First-principles data

Task: estimate the LDA result for a neutral Hf vacancy (site 2 of 4) in Hf4ZrSe5Te5 [P3m1] (45-atom cell).
Answer: mean density of states in a window of roughly ±0.4 eV centred on E$_F$ 0.256 states/eV per atom

Q: What does vdW-DF2 give for Ti6W3Co2Ni [Cmmm] (remark: doubtful: a missing or small moment may come from starting with too little spin, or none)?
A: The heat of formation is -0.2 eV/atom.

Task: estimate the v2-sregTM result for the (101) surface of Mg4Pt5Al [P4/mmm] (8.6 Å film).
Answer: vacuum work function 4.1 eV

Task: estimate the r2SCAN result for IrPd3 [I4/mmm].
Answer: unit-cell edge length a 3.906 Å and lattice parameter c 7.672 Å

Task: estimate the MACE-MPA-0 (machine-learned potential) result for $\mathrm{Ni_{Zn}}$ in MgZn$_2$Al$_2$ [I4/mmm] (substitution level 1/10).
Answer: substitution energy -1.1 eV

Q: What does HSE06 give for $\mathrm{N_{O}}$ (next to 2 Al and 1 As) in AlAsO$_4$ [Cmmm] (substitution level 1/32)?
A: The substitution energy is 4.9 eV.

Q: What does PBEsol give for $\mathrm{V_{Ti}}^{0}$ in Al$_4$Ti$_2$C$_5$ [R$\bar{3}$m] (simulation box of 33 atoms)?
A: The mean density of states in a window of roughly ±0.4 eV centred on E$_F$ is 0.323 states/eV per atom.

Q: What does HSE06 give for the (010) face of La$_6$SbBi$_5$ [C2/m] (thickness t = 13.9 Å)?
A: The mean density of states in a window of roughly ±0.2 eV centred on E$_F$ is 0.144 states/eV per atom.

Q: What does TASK give for $\mathrm{V_{I}}^{0}$ (3-fold site) in RbNa$_2$AcI$_6$ [R3] (simulation box of 30 atoms)?
A: The net spin magnetization integrated over the cell is 1.006 Bohr magnetons and the largest single-site spin moment (m$_{max}$) is 0.141 Bohr magnetons.

Task: estimate the LDA result for $\mathrm{Bi_{Mn}}$ in Ge$_2$MnTe$_4$ [R$\bar{3}$m] (substitution level 1/4).
Answer: mean density of states in a window of roughly ±0.4 eV centred on E$_F$ 0.411 states/eV per atom, spin polarisation in the vicinity of the Fermi level 38.03 %, net spin magnetization integrated over the cell 9.972 Bohr magnetons and largest single-site spin moment (m$_{max}$) 3.998 Bohr magnetons

Task: estimate the HSE06 result for $\mathrm{Bi_{Si}}$ (site 2 of 5) in Sn$_2$Si$_5$ [C2/m] (substitution level 1/30).
Answer: largest single-site spin moment (m$_{max}$) 0.079 Bohr magnetons

Q: What does PBEsol give for the (10$\bar{1}$0) face of AuCoS$_2$ [R$\bar{3}$m] (thickness t = 4.8 Å) (remark: doubtful)?
A: The vacuum work function is 5.6 eV.